{"formula": "hexagonal diamond elemental silicon (10-10) surface", "case": "slab thickness 16.7 Å, H-passivated", "xc": "LDA", "computed smallest direct gap [eV]": 0.624, "experiment": "bulk Si (Fd-3m): smallest direct gap = 3.4 eV (298 K, at Γ)"}
{"formula": "CoNiSi4", "sg": "Pmmn", "case": "(100) surface, 3.8 Å film", "xc": "LDA", "remark": "doubtful: it includes the strain energy of another functional's geometry", "surface energy [J/m2]": 1.90}
{"formula": "Bi2Sb4Te5Se4", "case": "2D sheet", "xc": "rSCAN", "remark": "doubtful: it includes the strain energy of another functional's geometry", "energy of mixing from Bi2Sb4Te9 and Bi2Sb4Se9 as such sheets [meV/atom]": 12.21}
{"formula": "PtSTe", "sg": "P3m1", "case": "neutral Pt on the S site, cell size N_atoms = 27", "xc": "r²SCAN", "density of states within about 0.4 eV of the Fermi level [states/eV per atom]": 0.226}
{"formula": "IrPtAu2 (11-20) surface", "sg": "P-6m2", "case": "slab thickness = 8.3 Å", "xc": "LDA", "remark": "doubtful", "density of states within about 0.2 eV of the Fermi level [states/eV per atom]": 1.118}
{"formula": "In2GaN3", "sg": "P3m1", "case": "neutral Ga vacancy (site 1 of 2), 36-atom cell, from the pure elements", "xc": "PBEsol", "formation energy [eV]": 6.68}
{"formula": "TiSnS4 (110) surface", "sg": "Imma", "case": "slab thickness = 7.5 Å", "xc": "LDA", "surface energy [J/m2]": 0.48}
{"formula": "In2GaP2As", "sg": "P3m1", "case": "Ge substituting for As, 1 in 4", "xc": "MACE-MPA-0 (machine-learned potential)", "substitution energy [eV]": 0.73}
{"formula": "Sc4InN5", "sg": "Immm", "xc": "PBEsol", "remark": "without LO-TO splitting", "highest zone-center phonon frequency [cm-1]": 621}
{"formula": "GdYSb2", "sg": "R-3m", "xc": "PBE", "formation energy [eV/atom]": -1.18}
{"formula": "ZnSe", "case": "(110) film, about 12 Å thick", "xc": "PBEsol", "computed smallest direct gap [eV]": 1.705}
{"formula": "Hf2TaC3", "sg": "Immm", "xc": "PBEsol", "density of states within about 0.2 eV of the Fermi level [states/eV per atom]": 0.228}
{"formula": "CoPt", "case": "(001) film, about 9 Å thick ({10-10} on the underlying hexagonal axes)", "xc": "PBEsol", "lattice constant a [Å]": 2.674, "lattice constant b [Å]": 4.261, "mean distance to the nearest neighbour [Å]": 2.554, "height between the outermost atoms [Å]": 7.284}
{"formula": "Au5Sn", "sg": "R32", "case": "Bi substituting for Sn, 1 in 4", "xc": "PBE+D3(BJ)", "remark": "doubtful: it includes the strain energy of another functional's geometry", "substitution energy [eV]": 0.53}
{"formula": "In5Ga3Al2Sb10", "sg": "Pm", "xc": "PBEsol+D3", "remark": "doubtful: it includes the strain energy of another functional's geometry", "energy of mixing from Ga4AlSb5 and In4AlSb5 in the Cm structure [meV/atom]": 6.243}
{"formula": "GaPb2Sn2", "sg": "P2/c", "xc": "PET-OMat-S (machine-learned potential)", "remark": "without LO-TO splitting", "highest zone-center phonon frequency [cm-1]": 138}
{"formula": "rutile vanadium(IV) oxide (001) surface", "sg": "P42/mnm", "case": "slab thickness = 4.2 Å", "xc": "vdW-DF-cx", "work function [eV]": 4.62, "experiment": "VO2 (P21/c): work function = 4.81 eV"}
{"formula": "AlGaPAs (010) surface", "sg": "Pmc21", "case": "slab thickness = 6.8 Å", "xc": "PBE", "ionization energy [eV]": 5.02}
{"formula": "Zr2S3Te", "sg": "P3m1", "case": "Cl at the S position (site 1 of 3), (0001) biaxial strain ε_∥ = +3% (ordered-cell indexing), 1 of 12 sublattice sites", "xc": "LDA", "remark": "doubtful: the average over energy may be far from the value at the Fermi level itself, and can even change the other way", "density of states within about 0.4 eV of the Fermi level [states/eV per atom]": 0.515}
{"formula": "rock-salt LaAs", "sg": "Fm-3m", "case": "(001) surface, 6.2 Å film", "xc": "PBE", "remark": "doubtful: the gap is so narrow that the bands may be crossed or inverted", "computed band gap [eV]": 0.08}
{"formula": "CuO", "sg": "P42/mmc", "case": "(101) surface, 10.1 Å film", "xc": "PBE+D3(BJ)", "density of states within about 0.2 eV of the Fermi level [states/eV per atom]": 0.566}
{"formula": "layered alpha-lithium aluminium oxide (11-20) surface", "case": "slab thickness = 8.4 Å", "xc": "PBEsol", "ionization energy [eV]": 5.87}
{"formula": "TaSnS2", "sg": "P63/mmc", "case": "neutral Ta monovacancy, cell size N_atoms = 32", "xc": "r²SCAN", "remark": "doubtful: the k-mesh, or the interpolation on it, may be too coarse", "density of states within about 0.4 eV of the Fermi level [states/eV per atom]": 0.304}
{"formula": "theta-Al2O3", "sg": "C2/m", "case": "(100) surface, 22.9 Å film", "xc": "revPBE+D3(BJ)", "computed band gap [eV]": 4.45, "experiment": "bulk Al2O3 (θ, C2/m): band gap = 7.4 eV"}
{"formula": "TaMo2S5Se", "sg": "Cm", "case": "2D sheet, 2-layer slab", "xc": "r2SCAN+rVV10", "density of states within about 0.2 eV of the Fermi level [states/eV per atom]": 0.334}
{"formula": "LaPtSb", "sg": "F-43m", "xc": "MACE-MPA-0+D3(BJ) (machine-learned potential)", "volume [Å³/atom]": 25.6}
{"formula": "monoclinic caustic soda (010) surface", "case": "slab thickness = 8.4 Å", "xc": "r2SCAN+D3(BJ)", "electron affinity [eV]": 1.18}
{"formula": "Ga2AlN2P", "sg": "P3m1", "case": "C substituting for N (site 4 of 4), 1 in 12", "xc": "PBE", "density of states within about 0.4 eV of the Fermi level [states/eV per atom]": 0.066}
{"formula": "CuIn2PS2", "sg": "I-4m2", "case": "As at the S position, As doping level: 25%", "xc": "PBEsol", "lattice constant a [Å]": 4.017, "lattice constant c [Å]": 16.94, "mean distance from the doped site to its 4 nearest neighbours [Å]": 2.486, "change in volume per atom [%]": 2.143}
{"formula": "SnPbSTe (010) surface", "sg": "Cm", "case": "slab thickness = 8.8 Å", "xc": "PBE", "computed smallest direct gap [eV]": 1.118}
{"formula": "CV2 (10-10) surface", "sg": "P-3m1", "case": "slab thickness = 5.0 Å", "xc": "PBEsol", "surface energy [J/m2]": 3.56}
{"formula": "cobalt distannide (CoSn2)", "sg": "I4/mcm", "case": "(101) surface plane, slab thickness = 4.1 Å", "xc": "r2SCAN+rVV10", "density of states within about 0.2 eV of the Fermi level [states/eV per atom]": 0.918}